First-principles data

crystal & symmetry & case & functional & remark & result \\
\hline
Al5C3N & P63/mmc & Al vacancy, site 4f at 1/3 2/3 0.05 & hybrid DFT (HSE06) & - & transition level above valence band (-2/-3) 1.21 eV; transition level below conduction band (-2/-3) 1.11 eV \\
ordered BeSe0.5S0.5 & I-42d, #122 & V_Se & r2SCAN with HSE06 band edges & further charges may be stable & transition level above valence band (+2/+1) 1.96 eV; transition level below conduction band (+2/+1) 1.74 eV; transition level above valence band (+1/0) 2.10 eV; transition level below conduction band (+1/0) 1.59 eV \\
zinc-blende GaAs & F-43m & Cu on Ga's site next to interstitial Li & hybrid DFT (HSE06) & - & transition level above valence band (0/-1) 0.15 eV; transition level below conduction band (0/-1) 1.20 eV \\
carbon & Fd-3m, #227 & C_i–Mg_C & hybrid DFT (HSE06) & - & transition level above valence band (-1/-2) 4.48 eV; transition level below conduction band (-1/-2) 0.83 eV \\
In2 O16 Rb2 Te6 & P-1, #2 & V_O, Wyckoff position 2i (0.27, 0.89, 0.15) & r2SCAN with HSE06 band edges & further charges may be stable & transition level above valence band (+2/+1) 1.89 eV; transition level below conduction band (+2/+1) 2.42 eV; transition level above valence band (+1/0) 2.21 eV; transition level below conduction band (+1/0) 2.09 eV \\
hafnium pyrovanadate & Pa-3, #205 & Co_Hf & r2SCAN with HSE06 band edges & further charges may be stable & transition level above valence band (-1/-2) 2.57 eV; transition level below conduction band (-1/-2) 1.58 eV \\
Bi3 In4 S10 & P-1, #2 & Br_S, Wyckoff position 2i (0.37, 0.52, 0.9) & hybrid DFT (HSE06) & - & transition level above valence band (+1/-1) 1.31 eV; transition level below conduction band (+1/-1) 0.27 eV \\
silver tetraiodomercurate & P-42m, #111 & Li_Hg & hybrid DFT (HSE06) & further charges may be stable & transition level above valence band (0/-1) 0.19 eV; transition level below conduction band (0/-1) 1.84 eV \\
gallium vanadate & Cmcm, #63 & Mo_V & hybrid DFT (HSE06) & further charges may be stable & transition level above valence band (+1/0) 3.85 eV; transition level below conduction band (+1/0) 0.91 eV \\
polar orthorhombic hafnium oxide & Pca21, #29 & Y_Hf–Mg_Hf & PBE0 & - & transition level above valence band (0/-1) 1.31 eV; transition level above valence band (-1/-3) 2.02 eV \\
MgHgSe2 & P-4m2 & interstitial H & r2SCAN+rVV10 with HSE06 band edges & - & transition level above valence band (+1/0) 1.50 eV; transition level below conduction band (+1/0) 0.01 eV \\
In3GaN4 & Cm & N on Ga's site & DD-RSH-CAM & - & transition level above valence band (+2/+1) 0.95 eV; transition level below conduction band (+2/+1) 0.03 eV; transition level above valence band (+1/0) 0.98 eV; transition level below conduction band (+1/0) 0.00 eV \\